DFT results

## NbMo2 in P-3m1
GGA-PBE results
remark: without LO-TO splitting
ω_max(Γ): 231 1/cm